Calculated properties

Formula & Case & Theory & Remark & Result \\
\hline
the gas-phase reaction Si(CH3)2(N(CH3)2)2 + SiH(OSiH3)3 → SiH(CH3)2(N(CH3)2) + Si(OSiH3)3(N(CH3)2) & second reactant: a molecular model of a hydride; surface modeled: silica & ωB97M-V//ωB97X-D3(BJ) & not checked against measurements & activation enthalpy at 298 K relative to the separated reactants on the singlet surface 92.8 kJ mol⁻¹ \\
wurtzite AlN co-doped with Ca (12.5% of cation sites) and Zr (12.5% of cation sites) & stress-free, Al$_{36}$Ca$_6$Zr$_6$N$_{48}$ SQS supercell, one configuration & HSE06 hybrid DFT & the same calculation in r2SCAN+rVV10 missed its lab check & electromechanical coupling coefficient k_t² 13.4 % \\
silyl-transfer reaction SiH(CH$_3$)$_3$ + SiH$_4$ → CH$_3$Si(CH$_3$)$_2$SiH$_3$ + H$_2$ in the gas phase & - & ωB97X-D3(BJ) & - & Si-Si distance (new bond in the first product) 2.33 Å; Si-Si Mayer bond order (new bond in the first product) 0.93; Hirshfeld charge of the reaction-site Si atom in the first product 0.29 e; new H-H bond length (product 2) 0.76 Å; Mayer bond order between the two newly bonded H atoms of the second product 1.00 \\
the aqueous equilibrium [Sb(OH)5(H2O)] ⇌ [Sb(OH)6]⁻ + H⁺ & - & LC-ωPBE-D3(BJ)/SMD//B3LYP-D4 with no outer waters and a literature proton hydration energy & the same calculation in ωB97M-V/SMD missed its lab check; the method's mean absolute error on like measurements is 4.1 log units & acidity constant pK_a at 25 °C 2.2 \\